First-principles data

monoclinic SrGe2F6 (#12), (201)-oriented surface, outermost layer F, subsurface GeF2, from the bulk band edges / r2SCAN+rVV10 / ionisation energy: 6.57 eV
monoclinic Al4TiO8 (#12), antisite Al on the Ti sublattice / r2SCAN with HSE06 band edges (remark: further charges may be stable) / zero-phonon line energy E_ZPL for capture of an electron by the defect with charge 0: 2.41 eV / relaxation energy for electron capture in charge state 0: 1.33 eV / mean phonon energy ħω for electron capture at q = 0: 74 meV / lower limit on the Huang–Rhys factor for electron capture by a center of charge 0: 17.9 / classical nonradiative multiphonon (NMP) barrier for electron capture in charge state 0: 0.22 eV / emission maximum assuming radiative electron capture by a center of charge 0: 1.08 eV